| formula | space group | theory | remark | highest phonon wavenumber at q = 0 (without LO–TO splitting) [cm-1] |
|---|---|---|---|---|
| BaTeBr6 | C2/m | DFT-PBEsol | without LO-TO splitting | 186 |
| Mg2CuAlS4 (magnesium copper aluminum sulfide) | I-42m, #121 | PET-OMat-S (machine-learned potential) | without LO-TO splitting | 411 |